DFT results

PBEsol ΔSCF on r²SCAN+rVV10 geometries predicts that a surface Ir atom (bonded to 9 Ir, and to Co of the adsorbate; level with the adsorbate-free surface's top heavy atom) beside the adsorbed product of the step CoCp(CO)2 → Co(C5H5)(CO)* + CO* on bare Ir(111) (coverage 0.98 per nm²) (remark: its lab check passed, but had no case like this; the product may have lower forms) has an Ir 4f7/2 binding energy (referenced to the Fermi level, calibrated to one measured line) of 60.55 eV and an Ir 4f7/2 core-level shift with respect to the substrate line of -0.26 eV.